Compound & Symmetry & Method & Shear modulus [GPa] & Young's modulus [GPa] & Poisson ratio & Density [g/cm³] & Hydrostatic bulk modulus [GPa] & Universal anisotropy index & experiment \\
\hline
BMn6Si2 & P-62m & r2SCAN & 104 & 247 & 0.19 & 6.12 & 133 & 0.58 & - \\
MgSr2Zn2 & Immm & r2SCAN & 15.4 & 39.5 & 0.28 & 3.80 & 29.9 & 0.54 & - \\
Ba6Zn6ZrS14 & I4/mcm & r2SCAN+rVV10 & 29.6 & 75.3 & 0.27 & 4.47 & 53.3 & 0.17 & - \\
C10H12N2O4S & P-1 & r2SCAN+rVV10 & 6.5 & 16.9 & 0.30 & 1.58 & 12.7 & 5.9 & - \\
F5Mn3O & C2/m & r2SCAN+U & 34.7 & 93.5 & 0.35 & 4.08 & 97.9 & 2.4 & - \\
Ca2MgBi2 & Cmc21 & r2SCAN+rVV10 & 21.2 & 52.2 & 0.23 & 5.60 & 28.4 & 1.5 & - \\
Th5Np3S8 & R-3m & r2SCAN & 39.2 & 105 & 0.34 & 9.62 & 109 & 8.5 & - \\
BGd3O3S3 & P-1 & r2SCAN & 48.0 & 124 & 0.29 & 6.14 & 97.4 & 0.16 & - \\
Ge3Ho3Ru2 & Cmcm & r2SCAN & 62.4 & 158 & 0.27 & 9.65 & 113 & 0.16 & - \\
NdPtAl & Pnma & r2SCAN & 30.8 & 84.5 & 0.37 & 9.69 & 109 & 0.71 & - \\
Al2As4Ca3 & Pnnm & r2SCAN & 33.9 & 83.3 & 0.23 & 3.63 & 46.9 & 1.0 & Al2As4Ca3 (C2/c): density 3.71 g/cm³ (X-ray density, X-ray diffraction) \\
In6ScY & P4/mmm & r2SCAN & 26.0 & 68.5 & 0.32 & 7.22 & 62.0 & 0.01 & - \\
Tl2O (thallium(I) oxide) & R-3m & r2SCAN+rVV10 & 13.8 & 35.7 & 0.30 & 10.4 & 27.3 & 0.63 & density 10.45 g/cm³ \\
B2Mn5P & I4/mcm & r2SCAN & 136 & 327 & 0.20 & 6.84 & 182 & 0.26 & - \\
Sm2(SeO3)3 (samarium selenite) & P-1 & r2SCAN & 26.2 & 65.2 & 0.24 & 5.34 & 37.6 & 2.1 & - \\
CuRhS2 & R-3m & r2SCAN & 29.0 & 79.9 & 0.38 & 5.27 & 102 & 4.2 & - \\